Computed values

With r2SCAN, we obtain for CoScO3 (Pnma) an E_form of -2.56 eV/atom. With r2SCAN, we obtain for Cd6BeCoCr16S32 (P3m1, #156) an E_form of -1.00 eV/atom.